First-principles data

When Au on the Zn site in Zn2WTi3 (P4/mmm) (1 of 8 replaced) is calculated with DFT (r2SCAN), the substitution energy E_sub is -0.45 eV.
We ran DFT (r2SCAN) on Ta on the Zn site in B4 ZnO (1 of 18 replaced) and found that its substitution energy E_sub is 1.66 eV.
We ran DFT (r2SCAN) on Nb on the Zr site in TiZrBa2O6 (Fm-3m) (1 of 4 replaced) (remark: doubtful) and found that its substitution energy E_sub is 2.31 eV.
We ran SevenNet-l3i5 (machine-learned potential) on B on the C site (next to 4 Si) in WSi2C3 (P3m1) (1 of 12 replaced) and found that its substitution energy E_sub is 1.22 eV.
We ran DFT (PBEsol) on Rh on the Sn site in kesterite SnZnCu2S4 (1 of 4 replaced) and found that its substitution energy E_sub is 1.22 eV.
When Pb on the Sn site in SnAg2MgSe4 (I-4) (1 of 4 replaced) is calculated with hybrid DFT (HSE06) (remark: doubtful: it includes the strain energy of another functional's geometry), the substitution energy E_sub is 0.89 eV.
When Pb on the Sn site in SnNi4Sr2As3 (P-4m2) (1 of 4 replaced) is calculated with SevenNet-l3i5 (machine-learned potential), the substitution energy E_sub is 0.75 eV.
We ran DFT (r2SCAN) on Te on the P site in AlGa3P2Sb2 (C2) (1 of 8 replaced) (remark: doubtful) and found that its substitution energy E_sub is 1.27 eV.
We ran SCAN on Au substituting for Zn in MgHg2ZnTe4 (P3m1) (1 in 4) (remark: doubtful: it includes the strain energy of another functional's geometry) and found that its substitution energy E_sub is 1.01 eV.
When Cl substituting for Te in 1T-TiTe2 (P-3m1) (1 in 18) is calculated with r2SCAN+D3(BJ), the substitution energy E_sub is -1.17 eV.
When Ag on the Mg site in MgK2C2O6 (R-3m) (1 of 4 replaced) is calculated with DFT (PBEsol), the substitution energy E_sub is 6.77 eV.
We ran optB86b-vdW on Hg on the In site in InPdMg5 (P4/mmm) (1 of 4 replaced) (remark: doubtful: it includes the strain energy of another functional's geometry) and found that its substitution energy E_sub is -0.22 eV.